BeGaSiN3 (Cc)
functional: r²SCAN
electron effective mass: 0.40 m_e

ScTeS (C2/m)
functional: r²SCAN
calculated band gap: 0.00 eV

ZrO(SeO3) (Pnma)
functional: r2SCAN+rVV10
formation energy: -2.30 eV/atom

Cs6BSb3 (P2_1/m)
functional: r2SCAN+rVV10
formation energy: -0.41 eV/atom

Ag7ZnGa7TcTe4S12 (P1)
functional: r²SCAN
shear modulus: 18 GPa
Young's modulus: 48 GPa

Zr-Pt-Au compound ZrPtAu2 (Pmmn), (001) face
functional: r²SCAN
work function: 4.72 eV

potassium lanthanum bismuth telluride (K5LaBi4Te10) (I4_1/a)
functional: r2SCAN+rVV10
calculated band gap: 1.95 eV

NaCrV4O12 (C2/c)
functional: r2SCAN+U
bulk modulus: 97 GPa

technetium silicide (TcSi) (Pm-3m), (110) face
functional: r²SCAN
work function: 4.62 eV

yttrium scandium oxide (Y2Sc3O7) (C2/m)
functional: r²SCAN
density: 4.96 g/cm³
energy above competing phases: 15 meV/atom
cohesive energy: 7.09 eV/atom
states at Fermi level: 0.10 per eV per atom

aluminum tin tantalum oxide (AlSnTaO6) (P4_2nm)
functional: r²SCAN
bulk modulus: 230 GPa

aluminum zirconium selenide (AlZr2Se2) (I4/mmm)
functional: r2SCAN+rVV10
formation energy: -0.98 eV/atom